DFT results

1. tetragonal LaIrSi₃ in I4mm, #107: r2SCAN Si p-projected N(E_F) 0.134 per eV per atom of any kind
2. orthorhombic Lu₂Ru₃Si₅ in Ibam, #72: r2SCAN Si p-projected N(E_F) 0.041 per eV per atom of any kind